DFT results

Compound; Space group; Theory; Atomic volume [Å^3/atom]
HfMoP₂; #44; PET-MAD-S 1.6 (machine-learned potential); 16.0